DFT results

When ordered Sc0.5In0.125Al0.25Ga0.125N (space group P2/m) (ε = +2% along [010], all other strain components zero) is calculated with PBEsol (remark: doubtful), the electron effective mass is 0.28 m_0. We ran PBEsol on an isolated sheet of ordered GeS0.5Se0.5 (+2% in-plane biaxial strain) (remark: doubtful) and found that its electron effective mass is 0.22 m_0. When HgAl2S4 (space group I-4) (lattice parameters set to HgGa2S4 values) is calculated with AM05, the electron effective mass is 0.26 m_0. We ran PBE on ZnGeN2 (space group P2_1/c) (+2% uniaxial strain parallel to [100]) and found that its electron effective mass is 0.17 m_0. When RbAlSiO4 (space group P6_3) is calculated with PBE, the electron effective mass is 0.46 m_0. When Cd6S5Se (space group P3m1) is calculated with LDA, the electron effective mass is 0.09 m_0. When ordered Ba0.5Ca0.5HfO3 (space group P4/mmm) (lattice parameters set to BaPbHf2O6 values) is calculated with MS2, the electron effective mass is 0.48 m_0. When cubic Sr2CdWO6 (at p = 2 GPa) is calculated with r2SCAN, the electron effective mass is 2.07 m_0.